DFT results

| compound | symmetry | case | functional | remark | result |
|---|---|---|---|---|---|
| wurtzite beryllia | - | B_{Be}, dopant-favourable growth limit, (Δμ_B, Δμ_Be) = (-0.18, -1.75) eV with respect to the elements | r2SCAN with HSE06 band edges | not checked against measurements | defect formation energy at the valence band maximum (q = +1) -3.91 eV; defect formation energy at the valence band maximum (q = 0) 4.18 eV; defect formation energy at the valence band maximum (q = -1) 11.14 eV; ΔHf (EF = E_VBM + Eg/2) 0.87 eV |
| A-type lanthana | - | Ni_{La}, dopant-favourable growth limit, (Δμ_Ni, Δμ_La) = (-1.12, -7.03) eV with respect to the elements | r2SCAN with HSE06 band edges | not checked against measurements | defect formation energy at the valence band maximum (q = +3) -1.00 eV; defect formation energy at the valence band maximum (q = +2) -0.31 eV; defect formation energy at the valence band maximum (q = +1) 1.08 eV; defect formation energy at the valence band maximum (q = 0) 2.10 eV; defect formation energy at the valence band maximum (q = -1) 4.00 eV; defect formation energy at the valence band maximum (q = -2) 7.38 eV |
| 4H-silicon carbide | - | Y_{C}, substitutional 2a site bonded to 4 Si, mean bond length at the site 1.89 Å, chemical-potential limit that minimises the formation energy, μ_Y − μ_Y(elemental) = -1.62 eV, μ_C − μ_C(elemental) = -0.4 eV | r2SCAN with HSE06 band edges | not converged with the cell's size; an unsure finite-size correction; not checked against measurements | defect formation energy at the valence band maximum (q = +4) 5.47 eV; defect formation energy at the valence band maximum (q = +3) 6.10 eV |
| rutile SnO2 | P42/mnm | Ta on Sn's site, in the growth that favours it most, with chemical potentials relative to the elements of -3.92 eV for Ta and 0 eV for Sn | r2SCAN with HSE06 band edges + a hydrogenic model with r2SCAN's band mass | not checked against measurements | defect formation energy at the valence band maximum (q = 0) 0.04 eV |
| m-hafnia | - | Agᵢ, optimal growth conditions for doping, Ag at 0 eV on a chemical-potential scale where the pure element is 0 | r2SCAN with HSE06 band edges | a lower state may be missing; not checked against measurements | defect formation energy at the valence band maximum (q = +2) 0.03 eV; defect formation energy at the valence band maximum (q = +1) 1.64 eV; defect formation energy at the valence band maximum (q = 0) 6.46 eV; defect formation energy at the valence band maximum (q = -1) 10.94 eV; ΔHf (EF = E_VBM + Eg/2) 4.48 eV |
| rhombohedral PZT 50/50 (Pb₂ZrTiO₆) | R3m, #160 | Mo_{Ti}, dopant-favourable growth limit, (Δμ_Mo, Δμ_Ti) = (-1.9, -5.26) eV with respect to the elements | r2SCAN with HSE06 band edges | the defect may not keep this charge in a larger cell; not checked against measurements | defect formation energy at the valence band maximum (q = -4) 16.36 eV |
| ferroelectric LN | - | Ta_{Li}, dopant-favourable growth limit, (Δμ_Ta, Δμ_Li) = (-2.05, -2.02) eV with respect to the elements | r2SCAN with HSE06 band edges + a polaron self-interaction correction | not checked against measurements | defect formation energy at the valence band maximum (q = +3) -10.52 eV |
| GaAl7N8 | Cm | Sb on Al's site, an ordered alloy, on the 4b site with 4 N neighbours at a mean 1.89 Å, in the growth that favours it most, with chemical potentials relative to the elements of -0.2 eV for Sb and -2.23 eV for Al | r2SCAN with HSE06 band edges | an unsure finite-size correction; not checked against measurements | defect formation energy at the valence band maximum (q = +2) -0.98 eV; defect formation energy at the valence band maximum (q = -4) 26.17 eV; ΔHf (EF = E_VBM + Eg/2) 4.24 eV |
| tungstenite (tungsten disulphide) | P6₃/mmc, #194 | Pb_{W}, μi = μi(pure element) for every species | HSE06 | a lower state may be missing; a hybrid suits this metal reservoir poorly; not checked against measurements | defect formation energy at the valence band maximum (q = 0) 7.35 eV |
| m-zirconium dioxide | - | Mgᵢ, optimal growth conditions for doping, Mg at -0.53 eV on a chemical-potential scale where the pure element is 0 | r2SCAN with HSE06 band edges + a polaron self-interaction correction | a lower state may be missing; not checked against measurements | defect formation energy at the valence band maximum (q = +1) -1.23 eV |
| wurtzite cadmium selenide | - | Fᵢ, optimal growth conditions for doping, F at -3.08 eV on a chemical-potential scale where the pure element is 0 | r2SCAN+rVV10 with HSE06 band edges | a lower state may be missing; not checked against measurements | defect formation energy at the valence band maximum (q = +1) 1.46 eV; defect formation energy at the valence band maximum (q = -1) 1.65 eV; ΔHf (EF = E_VBM + Eg/2) 0.86 eV |
| B-Nb2O5 | C2/c | interstitial Cu, in the growth that favours it most, with chemical potentials relative to the elements of 0 eV for Cu | r2SCAN with HSE06 band edges + a hydrogenic model with r2SCAN's band mass | a lower state may be missing; not checked against measurements | defect formation energy at the valence band maximum (q = 0) 1.91 eV |
| gallium(III) phosphide (GaP) | - | Mo_{Ga}, dopant-favourable growth limit, (Δμ_Mo, Δμ_Ga) = (-1.16, -0.8) eV with respect to the elements | r2SCAN with HSE06 band edges | not checked against measurements | defect formation energy at the valence band maximum (q = +1) 1.73 eV; defect formation energy at the valence band maximum (q = 0) 2.68 eV; defect formation energy at the valence band maximum (q = -1) 4.07 eV; defect formation energy at the valence band maximum (q = -2) 6.50 eV; defect formation energy at the valence band maximum (q = -3) 9.26 eV; ΔHf (EF = E_VBM + Eg/2) 2.68 eV |
| diamond cubic Si | Fd-3m | Pb on Si's site, in the growth that favours it most, with chemical potentials relative to the elements of 0 eV for Pb and 0 eV for Si | r2SCAN with HSE06 band edges | not checked against measurements | defect formation energy at the valence band maximum (q = 0) 1.40 eV; ΔHf (EF = E_VBM + Eg/2) 1.40 eV |
| CuAu-ordered GaAlAs2 | P-4m2 | Fe on Ga's site, an ordered alloy, in the growth that favours it most, with chemical potentials relative to the elements of 0 eV for Fe and -0.69 eV for Ga | r2SCAN with HSE06 band edges | the defect may not keep this charge in a larger cell; not checked against measurements | defect formation energy at the valence band maximum (q = +1) 1.09 eV |
| alpha-germanium monotelluride | - | Clᵢ, optimal growth conditions for doping, Cl at -1.42 eV on a chemical-potential scale where the pure element is 0 | r2SCAN+rVV10 with HSE06 band edges + a hydrogenic model with r2SCAN's band mass | a lower state may be missing; not checked against measurements | defect formation energy at the valence band maximum (q = 0) 2.13 eV |
| cubic Y2O3 | Ia-3 | B on Y's site, on the 8a site with 6 O neighbours at a mean 2.28 Å, in the growth that favours it most, with chemical potentials relative to the elements of -5.54 eV for B and -8.04 eV for Y | r2SCAN with HSE06 band edges + a polaron self-interaction correction | not checked against measurements | defect formation energy at the valence band maximum (q = +1) 1.69 eV |
| ferroelectric LiTaO3 | R3c | Mo on Li's site, with the pure elements as reservoirs | HSE06 | an unsure finite-size correction; a hybrid suits this metal reservoir poorly; not checked against measurements | defect formation energy at the valence band maximum (q = +5) -12.51 eV |
| cristobalite-like germanium diselenide | I4̄2d, #122 | Sn_{Se}, dopant-favourable growth limit, (Δμ_Sn, Δμ_Se) = (-0.54, -0.42) eV with respect to the elements | r2SCAN+rVV10 with HSE06 band edges | not converged with the cell's size; not checked against measurements | defect formation energy at the valence band maximum (q = +2) 0.09 eV; defect formation energy at the valence band maximum (q = +1) 0.88 eV; defect formation energy at the valence band maximum (q = 0) 1.28 eV; defect formation energy at the valence band maximum (q = -1) 3.10 eV; defect formation energy at the valence band maximum (q = -2) 4.75 eV; ΔHf (EF = E_VBM + Eg/2) 1.28 eV |
| tetragonal ordered Ge₀.₂₅Si₀.₇₅ | P4̄m2, #115 | Pd_{Ge}, chemically ordered alloy, growth conditions giving the lowest formation energy, Δμ(Pd) = -1.02 eV, Δμ(Ge) = 0 eV with respect to elemental Pd and Ge | r2SCAN with HSE06 band edges | the defect may not keep this charge in a larger cell; not checked against measurements | defect formation energy at the valence band maximum (q = -2) 4.19 eV |
| c-boron nitride | - | Mo_{B}, dopant-favourable growth limit, (Δμ_Mo, Δμ_B) = (0, -1.54) eV with respect to the elements | r2SCAN with HSE06 band edges | not converged with the cell's size; not checked against measurements | defect formation energy at the valence band maximum (q = +1) 5.97 eV; defect formation energy at the valence band maximum (q = 0) 9.99 eV; defect formation energy at the valence band maximum (q = -1) 15.46 eV; defect formation energy at the valence band maximum (q = -2) 22.25 eV; ΔHf (EF = E_VBM + Eg/2) 8.87 eV |
| bixbyite In2O3 | Ia-3 | Ge on In's site, on the 8a site with 6 O neighbours at a mean 2.18 Å, in the growth that favours it most, with chemical potentials relative to the elements of 0 eV for Ge and -0.51 eV for In | r2SCAN with HSE06 band edges | not checked against measurements | defect formation energy at the valence band maximum (q = +1) -2.52 eV; ΔHf (EF = E_VBM + Eg/2) -1.22 eV |
| gallium(III) arsenide (GaAs) | - | Mg_{Ga}, dopant-favourable growth limit, (Δμ_Mg, Δμ_Ga) = (-1.28, -0.85) eV with respect to the elements | r2SCAN with HSE06 band edges | not checked against measurements | defect formation energy at the valence band maximum (q = -1) 1.10 eV; ΔHf (EF = E_VBM + Eg/2) 0.42 eV |
| orthorhombic ordered Hf₀.₅Zr₀.₅O₂ | Cmmm, #65 | Si_{O}, site 4g, first coordination shell of 1 Hf and 2 Zr, d_avg = 2.10 Å, growth conditions minimizing the formation energy, μ_Si = -0.02 eV and μ_O = -4.64 eV with the elemental references set to zero | r2SCAN with HSE06 band edges | the host itself is unstable; the chemical potentials are unsure; not checked against measurements | defect formation energy at the valence band maximum (q = +4) -10.90 eV; defect formation energy at the valence band maximum (q = +3) -6.81 eV; defect formation energy at the valence band maximum (q = +2) -2.58 eV; defect formation energy at the valence band maximum (q = +1) 1.35 eV; defect formation energy at the valence band maximum (q = 0) 5.38 eV; defect formation energy at the valence band maximum (q = -1) 9.82 eV |